Compound  Space group  System  Theory  Volume [Å³ per atom]
CoNiGeSi  P21/m  +2% biaxial strain in the (010) plane  MACE-MPA-0 (machine-learned potential)  12.8